Li2Ni5Si [Pbam]; r2SCAN meta-GGA; density 6.71 g/cm³; energy above competing phases 52 meV/atom; cohesive energy 4.07 eV/atom; states at Fermi level 0.62 per eV per atom
UNi₂Si₂ (uranium nickel silicide) [I4/mmm], (112)-oriented surface; r2SCAN meta-GGA; work function 4.16 eV
CrCo₃ intermetallic [P-6m2], (10-10)-oriented surface; r2SCAN meta-GGA; surface energy 2.15 J/m2
HgI₇ (mercury iodide) [P-1]; r²SCAN+rVV10; density 5.56 g/cm³; cohesive energy 1.43 eV/atom; states at Fermi level 0.28 per eV per atom
Nb2CS MAX phase [P63/mmc]; linear response in r²SCAN; electron-phonon coupling λ in r2SCAN, with any correction for spin-orbit coupling 0.93
chalcopyrite CuAlTe₂, temperature: 600, bands: hse06, carriers: holes, doping: 19; strained cells' stresses (r²SCAN+rVV10); longitudinal modulus, as AMSET was given it 95 GPa
Sr₂Cu₂In intermetallic [Immm]; r2SCAN meta-GGA; bulk modulus 42 GPa
Ba2ZnGe2O7 [P-421m]; r²SCAN+U; energy of formation -2.47 eV/atom
Sc₄O (scandium oxide) [Cmce]; r²SCAN+rVV10; volume 19.2 Å³/atom
InAlS3 [P61]; r²SCAN+rVV10; volume 23.2 Å³/atom
LaAl₄ intermetallic [I4/mmm]; r2SCAN meta-GGA; bulk modulus 73 GPa
Ge₃Te₄ [R-3m]; r²SCAN+rVV10 (remark: without scattering by electrons; metallic, and in good metals electrons carry most of the heat; the lattice part leaves out scattering by electrons, so may be too high); electronic thermal conductivity by Wiedemann Franz at 300 K (r2SCAN) 10.00 W/(m K); lattice thermal conductivity along c at 300 K by the Boltzmann equation in r2SCAN 0.57 W/(m K)
PtAg₄ intermetallic [R-3m]; r2SCAN meta-GGA; net moment 0.00 μB/atom
MnFeAl intermetallic [P6₃/mmc]; r²SCAN+rVV10; volume 13.2 Å³/atom
BeSnP₂ (beryllium tin phosphide) [I-42d], (213)-oriented surface; r²SCAN+rVV10 (remark: may be polar); surface energy 1.24 J/m2
Ni₂FeSbO₆ [R3]; r²SCAN+U, with HSE06's ε∞; largest coupling of a longitudinal thickness vibration 1.1 %; largest longitudinal piezoelectric voltage coefficient 27.4 mV m/N; largest harvesting figure e31,f²/ε 2.7 GPa; largest coupling of a shear thickness vibration 3.0 %
Ag₂MgSnTe₄ (silver magnesium tin telluride) [I-4]; HSE06+D3; theoretical least direct gap 1.24 eV; density 5.67 g/cm³; energy above competing phases 76 meV/atom
LaPtCd intermetallic [Cmcm]; r²SCAN, with independent particles; film's extinction coefficient k at 248 nm 2.12; film's refractive index n at 248 nm 1.56
RbAgPS3 [P-1], temperature: 300; Boltzmann equation in the hybrid HSE06; mean width of the phonons, as a share of their frequency, at 300 K by the Boltzmann equation in HSE06 10.73 %
MgNi₂Sn₂ intermetallic [Pmmn]; r2SCAN meta-GGA; bulk modulus 102 GPa
Ba₄SI₃ [P2/c], wavelength: 1550, thickness: 10; DFT (PBEsol); least plasma energy over polarisations 2.29 eV; ratio of the second-greatest to the greatest of the three principal plasma energies 0.89; width of the clear window above the lowest plasmon 1.57 eV; reflectance at 1550 nm 85 %; plasmonic quality −ε1/ε2 at 1550 nm 1.65; lightness L* 50
GaAlAsP [R3m], temperature: 300; Boltzmann equation in r²SCAN; mean lattice thermal conductivity at 300 K by the Boltzmann equation in r2SCAN 47.46 W/(m K); lattice thermal conductivity in r2SCAN at 300 K in the worst direction 38.98 W/(m K); ratio of the lattice thermal conductivity in r2SCAN at 300 K in the best direction to that in the worst 1.33; mean width of the phonons, as a share of their frequency, in r2SCAN at 300 K 0.4 %; share of the lattice thermal conductivity that is tunnelling between modes at 300 K by the Boltzmann equation in r2SCAN 0.20 %
PdCu₄ intermetallic [P4₂/m]; r2SCAN meta-GGA; net moment 0.00 μB/atom
Sc3SbTe2 [P-3m1]; r²SCAN+rVV10; energy of formation -1.26 eV/atom